DFT results

Formula & System & Theory & Remark & Result \\
\hline
hydroxylated (1̄11) facet of m-ZrO₂ bearing 2.3 terminal and 2.3 bridging OH groups plus 2.3 adsorbed H₂O per nm² & surface O atom (bonded to H and Zr, and to Zn of the adsorbate; 0.3 Å below the adsorbate-free surface's top heavy atom) beside the adsorbed product of the step O-H* + ZnEt2 → O-ZnEt* + C2H6, adsorbate coverage of 0.75 per nm² & r²SCAN+rVV10 & the product may have lower forms & internuclear distance of the oxygen-hydrogen bond 0.96 Å; internuclear distance of the oxygen-zirconium bond 2.15 Å; r(O_surf–Zn_ads) 1.97 Å \\
hydroxylated wurtzite ZnO(101̄0) with 3.0 on-top OH, 3.0 μ-OH and 3.0 H₂O per square nanometre & surface O atom (bonded to H and 3 Zn; donating an H bond to O; 1.6 Å below the adsorbate-free surface's top heavy atom) beside reacted MoF6 (turned into F6MoO (with O from the slab, on Zn)), adsorbate coverage of 0.75 per nm² & r²SCAN+rVV10 & other products may be lower & internuclear distance of the oxygen-hydrogen bond 0.98 Å; smallest bond length d(O–Zn) 2.00 Å; O-Zn bond length (max) 2.04 Å; donated H-bond length (H···O) 1.86 Å \\